DFT results

Σ = 3 (111)/[11̄0] symmetric tilt boundary in CsCl-structured RuAl, uniaxial strain normal to the GB at 0 K (transverse lattice clamped), 28-site bicrystal supercell, 4.2 Å minimum lateral extent, 12 Å between boundaries / RPBE (remark: not checked against measurements) / relative ideal tensile strength change compared with the pristine crystal tensioned along the same axis in its primitive cell -11.3 %
the (30-31)[1-210] symmetric tilt grain boundary in hcp Ru, pulled along its normal at 0 K with the lateral lattice held, 60-site bicrystal 2.7 Å across at its narrowest with boundaries 12 Å apart / RPBE (remark: not checked against measurements; a lower structure of the boundary may exist; the cell's two boundaries interact) / relative ideal tensile strength change compared with the pristine crystal tensioned along the same axis in its primitive cell -38.5 %